First-principles data

At the DFT-PBEsol level, MnBi2FeO6 (R-3) shows an electronic DOS in a window of about ±0.4 eV centered on the Fermi energy of 0.372 states/eV per atom, a spin polarisation of the electronic states near the Fermi level of -92.90 % and a max. atomic spin moment ms of 3.495 Bohr magnetons.
At the r2SCAN+rVV10 level, Pd substituting for Au in ZrAuCu (P-6m2) (6.25% Pd) shows an electronic DOS in a window of about ±0.4 eV centered on the Fermi energy of 0.603 states/eV per atom.
According to DFT (r2SCAN), a neutral Cu vacancy in Ac2CoCuO6 (C2/m) (40-atom cell) (remark: doubtful: the cell isn't fully relaxed) has an electronic DOS in a window of about ±0.4 eV centered on the Fermi energy of 0.275 states/eV per atom, a spin polarisation of the electronic states near the Fermi level of -34.62 %, a total spin moment ms of the cell of 3.575 Bohr magnetons and a max. atomic spin moment ms of 1.898 Bohr magnetons.
According to hybrid DFT (HSE06), Ga substituting for Si (site 2 of 3) in TiNbNi2Si4 (P4mm) (1 in 16) has an electronic DOS in a window of about ±0.4 eV centered on the Fermi energy of 0.471 states/eV per atom.
At the DFT (r2SCAN) level, cobalt distannide (I4/mcm) shows an electronic DOS in a window of about ±0.4 eV centered on the Fermi energy of 0.510 states/eV per atom.
At the hybrid DFT (HSE06) level, Zn2Pd12NbTa (I4/mmm) shows an electronic DOS in a window of about ±0.4 eV centered on the Fermi energy of 0.247 states/eV per atom, a Voigt–Reuss–Hill shear modulus of 83.74 GPa, an E_Hill of 217.7 GPa, an enthalpy of mixing ΔH_mix from the P4/mmm end members TaPd6Zn and NbPd6Zn of 0.002 meV per atom, a Hill-averaged Poisson ratio of 0.300 and a longitudinal sound velocity vl (polycrystalline) of 5.004 km s⁻¹.
At the HSE06+D3(BJ) level, a neutral Ti-on-Te antisite (TiTe) in titanium monotelluride (P4/nmm) (supercell of 32 atoms) shows an electronic DOS in a window of about ±0.4 eV centered on the Fermi energy of 0.480 states/eV per atom.
At the hybrid DFT (HSE06) level, the neutral O vacancy (VO) (site 1 of 2) in PtPdRb2O4 (Pm) (supercell of 32 atoms) (remark: doubtful: the average over energy may be far from the value at the Fermi level itself, and can even change the other way) shows an electronic DOS in a window of about ±0.4 eV centered on the Fermi energy of 0.330 states/eV per atom.
At the DFT (r2SCAN) level, Hf replacing vanadium (Hf_V) in corundum-type vanadium(III) oxide (R-3c) (1 in every 16 substituted) shows an electronic DOS in a window of about ±0.4 eV centered on the Fermi energy of 0.436 states/eV per atom, a spin polarisation of the electronic states near the Fermi level of 99.43 %, a total spin moment ms of the cell of 31 Bohr magnetons and a max. atomic spin moment ms of 1.721 Bohr magnetons.
According to DFT (r2SCAN), Ag25Ge2 (I4/mmm) (middle impurity pair) (remark: doubtful) has an electronic DOS in a window of about ±0.4 eV centered on the Fermi energy of 0.249 states/eV per atom and an E(pair) − E(isolated defects) of 0.148 eV.
At the DFT (r2SCAN) level, Cd replacing W (CdW) in epsilon-ditungsten carbide (1 in every 18 substituted) shows an electronic DOS in a window of about ±0.4 eV centered on the Fermi energy of 0.460 states/eV per atom.
At the hybrid DFT (HSE06) level, Zn substituting for Si in Ti5Si3 (P63/mcm) (1 in 18) shows an electronic DOS in a window of about ±0.4 eV centered on the Fermi energy of 0.419 states/eV per atom.
At the hybrid DFT (HSE06) level, Mo replacing Co (MoCo) in beta-cobalt aluminide (1 in every 16 substituted) shows an electronic DOS in a window of about ±0.4 eV centered on the Fermi energy of 0.189 states/eV per atom.
At the DFT (r2SCAN) level, a neutral Ba interstitial in NaBa2Ta3O9 (P-3m1) (30-atom cell) shows an electronic DOS in a window of about ±0.4 eV centered on the Fermi energy of 0.213 states/eV per atom.
According to DFT-PBEsol, Al2Ga2PtIr3Zr4 (Imm2) has an electronic DOS in a window of about ±0.4 eV centered on the Fermi energy of 0.604 states/eV per atom.
According to DFT (r2SCAN), the neutral Y vacancy (VY) (next to 1 Ge, 2 P and 3 Te) in Y8GeP3Te4 (R-3m) (supercell of 32 atoms) has an electronic DOS in a window of about ±0.4 eV centered on the Fermi energy of 0.256 states/eV per atom.
According to hybrid DFT (HSE06), a neutral interstitial B atom (B_i) in Zn7PdCa2 (P-4m2) (supercell of 30 atoms) has an electronic DOS in a window of about ±0.4 eV centered on the Fermi energy of 0.345 states/eV per atom.
At the MS0 level, Cr replacing Ti (CrTi) in Heusler AlCo2Ti (Fm-3m) (1 in every 8 substituted) shows an electronic DOS in a window of about ±0.4 eV centered on the Fermi energy of 0.338 states/eV per atom, a spin polarisation of the electronic states near the Fermi level of 79.33 %, a total spin moment ms of the cell of 10 Bohr magnetons and a max. atomic spin moment ms of 1.816 Bohr magnetons.
According to DFT-PBEsol, Nb3V2CN4 (P3m1) has an electronic DOS in a window of about ±0.4 eV centered on the Fermi energy of 0.393 states/eV per atom.
According to HISS, a neutral Ca-on-Y antisite in CaY2SnN (P4/mmm) (30-atom cell) has an electronic DOS in a window of about ±0.4 eV centered on the Fermi energy of 0.304 states/eV per atom.
At the DFT (LDA) level, NiAs-type SnIr shows an electronic DOS in a window of about ±0.4 eV centered on the Fermi energy of 0.424 states/eV per atom.
At the DFT-PBEsol level, P replacing O (PO) (next to 2 Ru) in RuTiBa2O6 (P4/mmm) (1 in every 18 substituted) shows an electronic DOS in a window of about ±0.4 eV centered on the Fermi energy of 0.282 states/eV per atom.
At the SG4 level, Sn replacing Al (SnAl) (next to 1 Al) in Al4Ca5 (C2/m) (1 in every 16 substituted) shows an electronic DOS in a window of about ±0.4 eV centered on the Fermi energy of 0.718 states/eV per atom.
According to DFT (r2SCAN), C replacing N (C_N) in PdVZr2N (P4/mmm) (1 in every 6 substituted) (remark: doubtful: the cells may be in different spin or electronic states, so their differences needn't come from the stated change) has an electronic DOS in a window of about ±0.4 eV centered on the Fermi energy of 0.610 states/eV per atom and a total spin moment ms of the cell of 8.306 Bohr magnetons.